DFT results

r2SCAN gives PaUHf intermetallic (P6_3/mmc, no. 194) a largest atomic moment of 1.74 μB, a magnetisation of 0.00 T, a size of the spin polarisation at Fermi level of 0.0 % and a lead of parallel spins over the best other order of -141.2 meV per magnetic atom.